{"compound": "LaSbO₄", "space_group": "C2/c", "system": "(001) surface plane, thickness t = 10.2 Å", "method": "HSE06", "VBM depth below vacuum [eV]": 6.67}
{"compound": "Sr2V2O7", "space_group": "C2/m", "system": "(110) surface, 5.9 Å film", "method": "HSE06", "VBM depth below vacuum [eV]": 7.19}
{"compound": "Sb₂Te₃", "space_group": "P3̄m1", "system": "2D form, 1 layer thick", "method": "rVV10", "VBM depth below vacuum [eV]": 5.19}
{"compound": "SnInTe", "space_group": "R3̄m", "system": "2D form, 2L", "method": "r2SCAN+D3(BJ)", "VBM depth below vacuum [eV]": 4.90}